We ran DFT-PBEsol on Sc₂Co₃In (space group No. 194) and found that its mass per unit volume is 7.039 g cm⁻³, its mean NN distance is 2.548 angstrom, its unit-cell parameter a is 5.076 angstrom, its c is 8.068 angstrom and its avg. distance from In to its 6 NNs is 2.575 angstrom. We ran MACE-MPA-0 (machine-learned potential) on Zr₂VFe₃ (space group No. 194) and found that its lowest ω_opt(Γ) (< 0 if imaginary) is 67.61 cm^-1. When a neutral Fe vacancy (8-fold site) in V4CrFe3 (space group P4/mmm) (32-atom cell) is calculated with DFT-PBEsol, the average DOS within approximately ±0.4 eV of the Fermi level is 1.145 states/eV per atom, the spin polarization P close to the Fermi level is 13.46 % and the highest spin magnetic moment among all atomic sites is 0.668 Bohr magnetons. We ran SevenNet-0 (machine-learned potential) on a neutral Ti vacancy in Ti2WSi2 (space group P4/mbm) (30-atom cell, from the pure elements) and found that its ΔE_f is 2.7 eV. When the (110) Ni₂Ge₃O₈ surface (space group No. 12) (4.9 Å thick layer) is calculated with DFT-r2SCAN, the surface energy per unit area is 1.4 J m⁻². We ran PET-MAD-S 1.6 (machine-learned potential) on Sc₅CuZn₄ (space group No. 123) and found that its mean atomic volume is 18 Å³ per atom. When TiRh₂Sn (space group No. 71) is calculated with PET-OMAD-S (machine-learned potential), the modulus of rigidity (Hill average) is 80.75 GPa, the Hill Young's modulus E_H is 212.3 GPa, the Poisson's ratio (Voigt–Reuss–Hill average) is 0.315, the polycrystalline P-wave velocity is 5.423 km/s, the transverse acoustic velocity v_T in polycrystalline form is 2.821 km/s and the θ_D from elastic constants is 379.1 K. We ran PET-OMat-S (machine-learned potential) on Ti₃PdNi₂ (space group No. 123) and found that its lowest ω_opt(Γ) (< 0 if imaginary) is 71.62 cm^-1. We ran BEEF-vdW on a neutral Ti vacancy defect in Sr₃Ti₂AlO₉ (space group No. 164) (calculated in a cell of 45 atoms) and found that its average DOS within approximately ±0.4 eV of the Fermi level is 0.675 states/eV per atom. When a C substitutional on Ge in double perovskite MgLa₂GeO₆ (1/4 substitution) is calculated with DFT-r2SCAN, the computed widest band gap in the vicinity of the Fermi level is 4.091 eV and the computed highest occupied to lowest unoccupied eigenvalue gap is 4.091 eV. We ran r2SCAN+D3(BJ) on a Sn substitutional on Mg in Ba₂MgGa₇ (space group No. 115) (1/4 substitution) and found that its average DOS within approximately ±0.4 eV of the Fermi level is 0.255 states/eV per atom. We ran DFT-r2SCAN on the (100) SrCo₂Ga₅ surface (space group No. 71) (7.9 Å thick layer) and found that its surface energy per unit area is 1.3 J m⁻². When a sheet of Hf2ZrSn2S10 (space group Cm) (1 layer) is calculated with rVV10, the valence band maximum below the vacuum level is 6.7 eV. When a neutral Al vacancy defect in Ca₂PdAl₃ (space group No. 166) (calculated in a cell of 24 atoms) is calculated with DFT-HSE06, the average DOS within approximately ±0.4 eV of the Fermi level is 0.393 states/eV per atom. When the (010) InGaAs₂ surface (space group No. 38) (8.2 Å thick layer) is calculated with DFT-HSE06 (remark: doubtful: it includes the strain energy of another functional's geometry), the surface energy per unit area is 0.3 J m⁻². When a neutral Hf-on-Ca antisite defect (site 1 of 2) in Ca₂HfZrSb₄ (space group No. 10) (calculated in a cell of 32 atoms) is calculated with BLYP, the average DOS within approximately ±0.4 eV of the Fermi level is 0.347 states/eV per atom. When the (100) surface of KFeAs (space group P4/nmm) (5.8 Å film) is calculated with PBEsol+DMFT, the largest screened d-shell local moment in the paramagnetic phase is 2.066 Bohr magnetons and the maximum short-time (τ = 0) d-shell moment is 2.435 Bohr magnetons. We ran r2SCANh on a Ru substitutional on W in sanmartinite (zinc tungstate) (1/4 substitution) and found that its computed highest occupied to lowest unoccupied eigenvalue gap is 1.329 eV, its total spin magnetic moment of the cell is 2 Bohr magnetons and its highest spin magnetic moment among all atomic sites is 1.014 Bohr magnetons. We ran DFT-r2SCAN on Ag substituting for Pt (site 1 of 5) in NbPt12Zn3 (space group P4/mmm) (1 in 24) and found that its energy of substitution is 1.4 eV. When the (001) surface of RbTlAu2I4 (space group I222) (8.7 Å film) is calculated with DFT-r2SCAN, the surface energy per unit area is 0.1 J m⁻². When a (110) film of SnSe (about 8 Å thick, with S for the outermost Se) is calculated with AM05, the computed lowest direct bandgap is 0.789 eV. We ran DFT-HSE06 on a neutral native Y interstitial in Y₆NiSb₂ (space group No. 189) (calculated in a cell of 27 atoms) and found that its average DOS within approximately ±0.4 eV of the Fermi level is 0.608 states/eV per atom, its spin polarization P close to the Fermi level is 2.03 % and its highest spin magnetic moment among all atomic sites is 0.320 Bohr magnetons. When the (010) Zr₆C₅O surface (space group No. 12) (4.9 Å thick layer) is calculated with DFT (LDA), the average DOS within approximately ±0.2 eV of the Fermi level is 0.698 states/eV per atom. When the (100) CaGa₃Al surface (space group No. 107) (13.0 Å thick layer) is calculated with DFT-r2SCAN, the WF is 3.9 eV. We ran SevenNet-l3i5 (machine-learned potential) on Zn₄S₃Te (space group No. 121) and found that its bulk modulus is 62 GPa. When the (11-20) surface of Ba2Pt6GeAs (space group R-3m) (10.0 Å film) is calculated with HISS, the average DOS within approximately ±0.2 eV of the Fermi level is 0.237 states/eV per atom. When the (010) Rb₂In₂As₂O surface (space group No. 12) (4.3 Å thick layer) is calculated with DFT-HSE06, the CBM depth below vacuum is 1.6 eV. When the (100) BeZnSn₂As₄ surface (space group No. 82) (11.4 Å thick layer) is calculated with DFT-HSE06, the CBM depth below vacuum is 3.8 eV. We ran HSEsol on a thin (110)-oriented layer of Fe₄Ge (about 9 Å thick, with osmium in place of the outermost iron) and found that its average DOS within approximately ±0.2 eV of the Fermi level is 0.348 states/eV per atom, its spin polarization P close to the Fermi level is -7.48 % and its highest spin magnetic moment among all atomic sites is 3.203 Bohr magnetons. When a Cu substitutional on Zn in PbSn₂ZnS₄ (space group No. 1) (1/4 substitution) is calculated with DFT-r2SCAN, the energy of substitution is 1.7 eV. When ScNb₂Al (space group No. 123) is calculated with DFT-r2SCAN, the unit-cell parameter a is 4.011 angstrom and the c is 4.575 angstrom. When AgCu₄AuSn₂ (space group No. 38) is calculated with DFT-r2SCAN, the unit-cell parameter a is 4.397 angstrom, the length of lattice vector b is 5.836 angstrom and the c is 9.802 angstrom.